DFT results

GGA-PBE run on GeTe, sheet finished: electron affinity = 4.45 eV
GGA-PBE run on MoO3, sheet, -1.2% biaxial strain in its plane finished: electron affinity = 6.95 eV
r2SCAN meta-GGA run on Ge₄P₂BrCl, 2D slab, uniaxial strain of +6% in the sheet plane, transverse to the shortest primitive vector, no Poisson relaxation (remark: doubtful) finished: electron affinity = 4.28 eV
revTPSS run on GST124 (GeSb₂Te₄), 2D slab (remark: doubtful) finished: electron affinity = 4.54 eV
WC run on GaInSe₂, 2D slab, in the InGaS₂ lattice (remark: doubtful) finished: electron affinity = 4.00 eV
PBE+SOC run on MoWSe₄, 2D slab, biaxially strained in plane by +1% finished: electron affinity = 3.96 eV
HSE06@PBE run on CsF, sheet, on the lattice of TlF finished: electron affinity = 0.62 eV
HSE06 hybrid DFT run on Zr₂S₃Se, 2D slab finished: electron affinity = 5.07 eV
GGA-PBE run on tin monosulfide (SnS), 2D slab finished: electron affinity = 3.28 eV
HSEsol run on GaSbSe₃, 2D slab (remark: doubtful) finished: electron affinity = 4.98 eV
BLYP run on Si₃H, 2D slab, biaxially strained in plane by +1% finished: electron affinity = 3.46 eV
revPBE run on ZnHgCl₄, 2D slab finished: electron affinity = 4.93 eV
HSE06 hybrid DFT run on germanium selenide (GeSe), 2D slab, uniaxial strain of +3% parallel to the shortest primitive vector (remark: doubtful: the k-points may have missed a band edge, or a crossing of bands) finished: electron affinity = 3.33 eV
GGA-PBEsol run on lead(II) sulfide (PbS), 2D slab finished: electron affinity = 2.88 eV
GGA-PBE run on tin disulfide (SnS₂), 2D slab, biaxially strained in plane by +4% finished: electron affinity = 5.41 eV
SCAN run on MoWTe₄, 2D slab finished: electron affinity = 3.57 eV
r2SCAN meta-GGA run on vanadium(III) oxybromide (VOBr), 2D slab finished: electron affinity = 5.29 eV
HSE06@PBE run on Sb₂Se₂Te, 2D slab, biaxially strained in plane by -1.5% finished: electron affinity = 4.27 eV
HSE06 hybrid DFT run on cadmium oxide (CdO), 2D slab (remark: doubtful: the step to a band edge, which was taken from another method's bands, may not hold here) finished: electron affinity = 4.22 eV
DFT-LDA run on gallium telluride (GaTe), 2D slab finished: electron affinity = 3.97 eV
GGA-PBEsol run on BiSbSTe₂, 2D slab, biaxially strained in plane by +1.5% (remark: doubtful) finished: electron affinity = 4.65 eV
r2SCAN meta-GGA run on Al₂BN₃, 2D slab, biaxially strained in plane by +2% finished: electron affinity = 1.91 eV
HSE06@PBE run on NbGaO₂Se₂, 2D slab (remark: doubtful) finished: electron affinity = 4.21 eV
HSE06@PBE run on SrBrI, 2D slab (remark: doubtful) finished: electron affinity = 1.84 eV
DFT-LDA run on AsSbSe₂Te, 2D slab (remark: doubtful) finished: electron affinity = 4.64 eV
r2SCAN meta-GGA run on TiHf₂Se₆, 2D slab, uniaxial strain of +1% parallel to the shortest primitive vector finished: electron affinity = 5.33 eV
GGA-PBE run on GeSSe, 2D slab, in the SnSSe lattice (remark: doubtful) finished: electron affinity = 5.82 eV
DFT-LDA run on zirconium nitride chloride (ZrNCl), 2D slab, uniaxial strain of -0.75% in the sheet plane, transverse to the shortest primitive vector finished: electron affinity = 5.04 eV
GGA-PBE run on Mo₂TiS₄Se₂, 2D slab, in the TiSn₂S₄Se₂ lattice (remark: doubtful) finished: electron affinity = 5.73 eV
LAK run on GeBi₂STe₃, 2D slab, uniaxial strain of +4.5% in the sheet plane, transverse to the shortest primitive vector (remark: doubtful) finished: electron affinity = 5.05 eV
HSE06 hybrid DFT run on MoSeTe, sheet (remark: doubtful) finished: electron affinity = 4.16 eV
HSE06@PBE run on PtHf₂S₅Se, 2D slab, uniaxial strain of -1% in the sheet plane, transverse to the shortest primitive vector (remark: doubtful) finished: electron affinity = 4.62 eV